DFT (PBEsol) gives the WSiC<sub>2</sub>(11-20) surface in R3m, rhombohedral (7.7 Å thick layer) a calculated electronic band gap of 0.00 eV.